Crystal & Space group & Functional & Remark & ΔE$_{mix}$ vs. I$\bar{4}$ ZnIn$_2$Se$_4$ and I$\bar{4}$ ZnAl$_2$Se$_4$ [meV atom⁻¹] \\
\hline
ZnAlInSe$_4$ & I$\bar{4}$ & PBEsol & doubtful: it includes the strain energy of another functional's geometry & 0.582 \\